[rev-vdW-DF2//r2SCAN+rVV10] amorphous SiO2 surface with an OH density of 4.1 nm⁻², reaction O-H* + HfCp(NMe2)3 → O-Hf(C5H5)(NMe2)2* + HNMe2 (HfCp(NMe2)3 = (cyclopentadienyl)tris(dimethylamido)hafnium) at a full inhibitor layer of 1,2,4-triazole (bound by triazole + OH* → C2H2N3* + H2O; 3.4 per nm²), less one molecule per cell,, in-plane cell area 1.45 nm² (remark: not checked against measurements; one patch of a glass that a learned potential made; the slab has a lower form): reaction energy with the products still adsorbed, referenced to the separated reactants = -1.43 eV, ΔE, separated reactants → separated products = -0.65 eV
[optB88-vdW//r2SCAN+rVV10] amorphous Al2O3 with 7.2 OH per nm², reaction O-H* + RuCpEt(CO)2 → O-Ru(C5H5)(CO)2* + C2H6 (RuCpEt(CO)2 = dicarbonyl(cyclopentadienyl)(ethyl)ruthenium), 1.11 nm² cell (remark: not checked against measurements; one patch of a glass that a learned potential made; the slab has a lower form): reaction energy with the products still adsorbed, referenced to the separated reactants = -1.18 eV, ΔE, separated reactants → separated products = -0.92 eV, by-product desorption energy = 0.26 eV
[RPBE//r2SCAN+rVV10] clean AlN(0001)-2×2 with Al adatoms, reaction SiH4(g) → SiH3* + H* (dissociative adsorption; SiH3 goes to the Al adatom and H to the Al rest atom) at an adatom and the nearest rest atom (bare Al and bare Al), 1.00 nm² cell (remark: not checked against measurements; other bonds change too; the product isn't quite the equation's): energy change on forming the product from the separated reactants = -0.89 eV
[rev-vdW-DF2] reaction IrCp(CO)* → Ir(Cp)* + CO* on Ir(111) (remark: this method puts whole depositions too far uphill): ΔE_rxn (species adsorbed separately) = -0.37 eV